At the HSE06 level, Ag on Zn's site next to a vacancy of Zn in zinc-blende ZnS (F-43m) (in its lowest form at each charge) (remark: it may have changed its form; not checked against measurements) shows a transition level above the valence band top at -2% biaxial strain in the (001) plane in the most favourable orientation (-1/-2) of 1.572 eV.
According to HSE06, a vacancy–Si defect pair (V_Ga–Si_Ga) in zinc-blende GaAs (F-43m, No. 216) (energetically preferred configuration in each charge state) (remark: it may have changed its form) has a transition level above the valence band top at -2% biaxial strain in the (001) plane in the most favourable orientation (-1/-2) of 0.491 eV.
At the HSE06 level, Au on Si's site next to interstitial F in diamond cubic Si (Fd-3m) (in its lowest form at each charge) (remark: the spin is unsure; it may have changed its form) shows a transition level above the valence band top at -2% biaxial strain in the (001) plane in the most favourable orientation (+1/0) of 0.362 eV and a transition level above the valence band top at +2% biaxial strain in the (001) plane in the most favourable orientation (+1/0) of 0.243 eV.